First-principles data

reaction Ru(Me-amd)2(CO)2* → Ru(Me-amd)(CO)2* + Me-amd* on Ru(0001) precovered with 13.2 Al per nm², 1.59 nm² cell, Me-amd: N,N'-dimethylacetamidinate | rev-vdW-DF2 (remark: this method missed its lab check on clean surfaces' barriers; the surface itself rearranges; the search may have missed a lower arrangement of the layer; DFT didn't follow the whole path) | transition-state energy relative to the gas-phase reactant: -1.53 eV
surface reaction CH$_{3}$CH(CH$_{3}$)OH_ads → CH$_{3}$CH(CH$_{3}$)O_ads + H_ads on Ir(111) with 7.8 × 10¹⁴ cm⁻² of preadsorbed CO, slab area 1.03 × 10⁻¹⁴ cm² per cell | rev-vdW-DF2 (remark: this method missed its lab check on clean surfaces' barriers; the layer rearranges into a higher form than its reference, and a lower one may exist; any barrier to entering the layer is left out) | transition-state energy relative to the gas-phase reactant: 0.26 eV
surface reaction NH$_{3}$_ads → NH$_{2}$_ads + H_ads on Mo(110) with 3.6 × 10¹⁴ cm⁻² of preadsorbed PF$_{3}$, slab area 1.12 × 10⁻¹⁴ cm² per cell | RPBE//rev-vdW-DF2 (remark: any barrier to entering the layer is left out) | transition-state energy relative to the gas-phase reactant: 0.10 eV
the reaction Rh(acac)(cod)* → Rh(cyclo[CH2CH2CHCHCH2CHCHCH])(acac)* + H* on Rh(211) precovered with 7.3 CO per nm², 1.78 nm² cell, acac: acetylacetonate, cod: 1,5-cyclooctadiene | r2SCAN+rVV10//rev-vdW-DF2 (remark: the same calculation in rev-vdW-DF2 missed its lab check on clean surfaces' barriers; any barrier to entering the layer is left out; the slab's lower magnetic state isn't used) | transition-state energy relative to the gas-phase reactant: -1.39 eV